{"formula": "B2 CuSc", "case": "r²SCAN geometry", "xc": "HSE06 hybrid DFT", "ρ₀λ product (constant mean free path approximation) [×10⁻¹⁶ Ω m²]": 9.00}
{"formula": "H2S on a fluorinated monoclinic ZrO2(001) slab with 7.5 F in bridging sites per nm²", "case": "coverage 0.93 × 10¹⁴ cm⁻², molecular state", "xc": "r²SCAN+rVV10", "remark": "not checked against measurements", "electronic adsorption energy ΔE_ads, exothermic negative [eV]": -0.87}
{"formula": "H incorporated interstitially just under the mixed Co–Si termination of CoSi(100)", "case": "H coverage 10.3 atoms/nm² (8 per cell), most weakly bound atom at its most stable subsurface site within 2.15 Å of the surface, the rest staying adsorbed", "xc": "rev-vdW-DF2", "remark": "metastable, as a structure with two adatoms bonded lies lower", "wavenumber ν̃ of the lowest of three localised hydrogen vibrations in a static lattice [1/cm]": 908, "median of the three hydrogen vibration frequencies in the rigid-lattice approximation [1/cm]": 1086, "wavenumber ν̃ of the highest of three localised hydrogen vibrations in a static lattice [1/cm]": 1356}
{"formula": "bare W(110) slab", "case": "reaction [C2H6N]* + HfCp2Me2 → Me* + [C2H6N]Hf(C5H5)2Me (HfCp2Me2 = bis(cyclopentadienyl)dimethylhafnium) at a full inhibitor layer of bis(dimethylamino)dimethylsilane (bound by SiMe2(NMe2)2 → SiC4H12N* + C2H6N*; 1.3 per nm²), in-plane cell area 1.48 nm²", "xc": "optB88-vdW//r²SCAN+rVV10", "remark": "not checked against measurements", "transition-state level, with the zero of energy at the separated reactants [eV]": 1.34, "transition-state energy relative to the adsorbed state [eV]": 2.22, "E(adsorbed products) − E(separated reactants) [eV]": -0.62, "ΔE_rxn (separated reactants → separated products) [eV]": 0.37}
{"formula": "non-crystalline InGaZnO4 formed by cooling at 3 kelvin per picosecond", "case": "Ga atom (neighbours O at 1.87, 1.89, 1.93 and 2.01 Å; H at 1.71 Å; nearest metal Zn at 2.75 Å; 1.71 Å from the defect) at an O vacancy holding one H (charge +1; as H on metal; the missing O was bonded to 1 In, 1 Ga and 2 Zn; nearest metals Zn at 1.7 Å, Zn at 1.8 Å, Ga at 2.1 Å, In at 3.0 Å and Zn at 3.2 Å)", "xc": "HSE06 ΔSCF on r²SCAN geometries", "remark": "not checked against measurements; a learned potential made the glass; includes a lasting rearrangement of the glass; without the cell's charged background, about 0.2 eV higher per unit of positive charge", "Ga 2p core-level shift (CLS) from the mean Ga binding energy in the pristine film [eV]": 0.21}
{"formula": "the reaction CH4* → CH3* + H* on Si-terminated hexagonal MoSi2(10-11)", "xc": "optB88-vdW//rev-vdW-DF2", "remark": "not checked against measurements", "reaction energy with each species adsorbed separately [eV]": -0.26}
{"formula": "MgO:Be (rock salt, 2 Be_Mg in 16 f.u.)", "case": "one quasi-random cell, (111) film at +2% biaxial strain, space group P1, pseudocubic axes a ≤ b ≤ c, single domain at 0 K and fixed strain", "xc": "r²SCAN+rVV10 with PBEsol's Born charges and ε∞", "remark": "this method missed its lab check; r2SCAN+rVV10 misses the rise in permittivity seen in real (Be,Mg)O films", "lowest principal value of the static dielectric constant κ": 9.77, "intermediate principal static dielectric constant": 10.2, "max. principal static k-value": 11.0}
{"formula": "the gas-phase ion-pair formation e⁻ + MgMe2 → MgMe⁺ + CH3⁻ + e⁻", "xc": "r²SCAN-D4//ωB97X-D3(BJ)", "remark": "not checked against measurements", "thermodynamic threshold energy at 0 K [eV]": 9.30}
{"formula": "gas-phase reaction SnMe4 + H2O → SnMe3(OH) + CH4", "xc": "CCSD(T)//PBE0-D3(BJ)", "remark": "not checked against measurements", "enthalpy of reaction at 298 K [kJ mol⁻¹]": -49.8}
{"formula": "amorphous InGaZnO_x (In/Ga/Zn molar ratio 1/3/2)", "case": "O atom (neighbours Ga at 1.83 Å (which has 4 O), In at 2.16 Å (5 O), In at 2.30 Å (5 O), In at 2.55 Å (4 O); 2.75 Å from the defect) at an O vacancy holding one H (charge -1; as H on metal; the missing O was bonded to 2 In, 1 Ga and 1 Zn; nearest metals Ga at 1.8 Å, In at 1.9 Å, Zn at 2.6 Å, In at 3.0 Å and Ga at 3.6 Å)", "xc": "LAK on r²SCAN geometries", "remark": "such values missed their lab check; a learned potential made the glass; it may ionize in a larger cell; metals trap two of the electrons, and in HSE06 such forms are almost never as stable as charge +1", "¹⁷O NMR quadrupolar coupling parameter C_Q [MHz]": -2.56, "EFG tensor asymmetry": 0.61}
{"formula": "tetragonal Hf0.5Zr0.5O2 in P42/nmc with La at 6.25% and Ga at 6.25% of the cation sites and O vacancies at 3.12% of the O sites for charge neutrality", "case": "relaxed lattice parameters and positions (zero stress), one Hf14Zr14La2Ga2O62 SQS, no configurational averaging", "xc": "DFT-LDA", "remark": "not checked against measurements", "shortest pseudocubic lattice parameter [Å]": 5.047, "length of the middle pseudocubic axis [Å]": 5.080, "max(apc, bpc, cpc) [Å]": 5.099}
{"formula": "a-SiO2 with a surface OH coverage of 4.1 per nm²", "case": "reaction SiMe2(nBu)(NMe2) → SiC8H21N(H)* (in which the surface's O-H bond parts, with what it took from the surface in brackets; SiMe2(nBu)(NMe2) = butyl(dimethylamino)dimethylsilane), supercell area 1.45 nm², p_gas = 10 Pa", "xc": "transition-state theory on HSE06-D3(BJ)//r²SCAN+rVV10", "remark": "r2SCAN+rVV10 missed its lab check on sticking probabilities; one patch of a glass that a learned potential made; the product can fall back, so it assumes a further step that takes 1 s; the saddle may be that of another motion; the slab has a lower form", "log10 of the site-normalised net rate (s⁻¹) at 150 °C, parallel reactions not considered": 1.3, "log10 of the site-normalised net rate (s⁻¹) at 250 °C, parallel reactions not considered": -2.0, "log10 of the site-normalised net rate (s⁻¹) at 350 °C, parallel reactions not considered": -4.3, "log10 of the site-normalised net rate (s⁻¹) at 450 °C, parallel reactions not considered": -5.9}
{"formula": "(3 NH2 + 1 NH3) per 4 top Al atoms on AlN(0001)", "case": "bis(cyclopentadienyl)dimethylhafnium adsorbed, in-plane cell area 1.00 nm²", "xc": "transition-state theory on HSE06-D3(BJ)//r²SCAN+rVV10", "remark": "not checked against measurements; the polar slab has an unscreened field", "Arrhenius activation energy for molecular desorption (250 °C) [eV]": 0.63, "log10 of the rate constant for non-dissociative desorption in s⁻¹ at 150 °C": 9.6, "log10 of the rate constant for non-dissociative desorption in s⁻¹ at 250 °C": 11.1, "log10 of the rate constant for non-dissociative desorption in s⁻¹ at 350 °C": 12.1, "log10 of the rate constant for non-dissociative desorption in s⁻¹ at 450 °C": 12.7}
{"formula": "(0001) surface of β-Si3N4 covered by 6.0 NH2 and 6.0 NH per nm²", "case": "reaction N-SiH2Cl* + N2H4 → N-SiH2(NHNH2)* + HCl (co-reactant's ligand exchange; following N-H* + SiH2Cl2 → N-SiH2Cl* + HCl; the grafted Si is bonded to one NH of the surface), in-plane supercell area 1.50 nm²", "xc": "ωB97M-V//r²SCAN+rVV10 with a CCSD(T) cluster correction", "remark": "not checked against measurements; other bonds change too", "ΔE_rxn from the separated reactants to the separated products [eV]": 0.43, "pre-desorption reaction energy, from separated reactants to adsorbed products [eV]": -0.45, "energy needed to release the adsorbed product into the gas phase [eV]": 0.88}
{"formula": "AlBrCl3 on Al-terminated Al3Ta(110)", "xc": "rev-vdW-DF2", "remark": "this method missed its lab check", "formation energy relative to Al(s), HBr(g), HCl(g) and H2(g) [eV]": -6.80}
{"formula": "amorphous InGaZnO_x (In/Ga/Zn molar ratio 4/2/3)", "case": "O atom (bonded to 1 In, 1 Ga and 2 Zn; 3.52 Å from the defect) at an O vacancy (charge +2; the missing O was bonded to 3 In and 1 Ga; nearest metals In at 2.0 Å, In at 2.4 Å, In at 2.7 Å, Ga at 2.9 Å and In at 3.2 Å)", "xc": "HSE06 on r²SCAN geometries", "remark": "such values missed their lab check; a learned potential made the glass", "¹⁷O NMR quadrupolar coupling parameter C_Q [MHz]": -2.83}
{"formula": "reaction MoClBr4(g) → MoBr4(g) + Cl(g)", "xc": "B2GP-PLYP-D3(BJ)//ωB97X-D3(BJ)", "remark": "not checked against measurements", "bond dissociation energy at 0 K [eV]": 2.05}
{"formula": "amorphous InGaZnO_x (In/Ga/Zn molar ratio 5/1/6)", "case": "O atom (bonded to 1 In and 3 Zn; 3.62 Å from the defect) at an O vacancy (charge 0; the missing O was bonded to 2 In and 1 Ga; nearest metals Ga at 1.5 Å, In at 1.8 Å, Zn at 3.2 Å, In at 3.3 Å and Zn at 3.4 Å)", "xc": "HSE06 on r²SCAN geometries", "remark": "such values missed their lab check; a learned potential made the glass; includes a lasting rearrangement of the glass", "¹⁷O NMR quadrupolar coupling parameter C_Q [MHz]": 2.07}
{"formula": "the reaction SiH2OCH(CH2N(CH3)2)(CH3)* → SiHOCH(CH2N(CH3)2)(CH3)* + H* on Ni(111)", "xc": "RPBE//rev-vdW-DF2", "remark": "not checked against measurements", "reaction energy with each species adsorbed separately [eV]": -0.38}
{"formula": "gas-phase reaction ZnMeBr → ZnBr + Me", "xc": "a collision-limit estimate on ωB97M(2)//PBE0-D3(BJ)", "remark": "not checked against measurements", "maximum possible log10 k∞ at 200 °C, k∞ in s⁻¹": -16.9, "maximum possible log10 k∞ at 300 °C, k∞ in s⁻¹": -10.8, "maximum possible log10 k∞ at 400 °C, k∞ in s⁻¹": -6.5}
{"formula": "zinc-blende AlAs", "xc": "DFT (PBEsol)", "d_Al–As (4 nearest As) [Å]": 2.46, "Al–As stretching force constant for the 4 nearest As neighbors [eV/Å²]": 5.8}
{"formula": "initially bare TiN(100), after adsorbing 16.8 O per nm²", "case": "0.71 nm² cell", "xc": "r²SCAN+rVV10", "remark": "a rebuilt layer, which a real surface needn't reach; the slab may be too thin", "pre-modification mean Bader charge, lifted surface Ti bonded to 4 added O [e]": 1.84, "mean Bader charge of lifted surface Ti bonded to 4 O from the added atoms, after modification [e]": 2.18, "avg. Ti–N backbond length, pre-modification (only bonds left intact, raised surface Ti with 4 added O attached) [Å]": 2.116, "average length of the intact Ti–N back bonds after surface modification (lifted surface Ti bonded to 4 added O) [Å]": 1.908}
{"formula": "gaseous dicobalt hexacarbonyl tert-butylacetylene (CCTBA)", "case": "C atom (bonded to 3 H and C; one of 3 alike), isolated-molecule calculation", "xc": "RPBE ΔSCF on r²SCAN+rVV10 geometries", "binding energy Eb of the carbon 1s level with respect to the vacuum level on a scale anchored to one measured peak [eV]": 290.43, "ΔBE(C 1s) vs. gas-phase CH4 (reference C bonded to 4 H) [eV]": -0.41}
{"formula": "antiparallel bilayer of GaSe in AbbA CbbC stacking", "case": "stacking notation starts at the bottom, capitals mark anions", "xc": "DFT-LDA", "remark": "not checked against measurements", "energy relative to AbbA BaaB stacking [meV per unit cell]": 0.40, "interlayer spacing d (between the facing atomic planes) [Å]": 3.066, "wavenumber of the rigid-layer shear mode [1/cm]": 14.6, "interlayer breathing mode frequency in the rigid-layer approximation [1/cm]": 23.5}
{"formula": "hydroxylated (111) surface of bixbyite In2O3 with 3.4 bridging OH groups per nm², following adsorption of 1.1 HF per nm²", "case": "1.78 nm² slab cell", "xc": "r²SCAN+rVV10", "remark": "a rebuilt layer, which a real surface needn't reach", "number of back bonds broken in the simulation cell": 1}
{"formula": "an isolated pair of neutral Tc and Au atoms", "case": "lowest electronic state found, head-on collision, by centre-of-mass energy", "xc": "scalar-relativistic PBE0", "remark": "not checked against measurements", "distance of closest approach at 1000 eV [Å]": 0.735, "distance of closest approach at 3000 eV [Å]": 0.538}
{"formula": "SiH3SiH2SiH2 on (010)-oriented NiSi with a mixed Ni/Si terminating layer (crystal axes chosen so that b < a < c)", "xc": "r²SCAN+rVV10//rev-vdW-DF2", "remark": "the same calculation in rev-vdW-DF2 missed its lab check", "formation energy (reference species: SiH4(g), H2(g)) [eV]": -1.83}
{"formula": "F_O defect in a-Ga-Zn-O (Ga/Zn = 1/5)", "case": "3-fold O site, pre-defect distances 1.88/1.90 Å to Zn and 1.98 Å to Ga", "xc": "HSE06 hybrid DFT", "remark": "a learned potential made the glass; not checked against measurements; one site in one model", "ΔE for filling V_O with ½F2 (q = 0 → +1, EF = E_CBM, negative if favorable) [eV]": -4.01, "ΔE for filling V_O with ½F2 (q = +2 → +1, EF = E_CBM, negative if favorable) [eV]": -4.72}
{"formula": "amorphous indium zinc oxide with an atomic In:Zn ratio of 1:2", "case": "O atom (neighbours Zn at 1.90 Å (which has 4 O), Zn at 1.95 Å (4 O), In at 2.08 Å (4 O); 2.97 Å from the defect) at an O vacancy (charge +1; the missing O was bonded to 1 In and 2 Zn; nearest metals Zn at 1.9 Å, In at 2.0 Å, Zn at 2.9 Å, Zn at 3.3 Å and Zn at 3.4 Å)", "xc": "r2SCAN meta-GGA", "remark": "a learned potential made the glass; it may ionize in a larger cell; this form is never the stable one in HSE06", "s-like net spin within the atom's PAW radius [electrons]": 0.012, "p spin population ρp inside the atom's PAW sphere [electrons]": 0.079}
{"formula": "gas-phase dissociation TMCTS → C4H15O4Si4 (SMILES C[Si]1O[SiH](C)O[SiH](C)O[SiH](C)O1) + H", "case": "parent molecule: 2,4,6,8-tetramethylcyclotetrasiloxane", "xc": "r²SCAN-D4//ωB97X-D3(BJ)", "remark": "not checked against measurements", "bond dissociation energy at 0 K [eV]": 3.83}
{"formula": "formation of PtCl(CO)2 and HCl from PtCl2(CO)2 and a free H atom via gas-phase abstraction", "xc": "ωB97X-D3(BJ)", "Pt–Cl bond distance (reacting bond, first reactant) [Å]": 2.28, "Mayer bond order of the reacting Pt-Cl bond in the first reactant": 0.81, "first reactant's Hirshfeld charge on platinum [e]": 0.33}
{"formula": "gas-phase dissociative electron attachment e⁻ + P2 → P⁻ + P", "case": "parent molecule: diphosphorus", "xc": "B2GP-PLYP-D3(BJ)//ωB97X-D3(BJ)", "remark": "not checked against measurements", "thermodynamic threshold energy at 0 K [eV]": 4.21}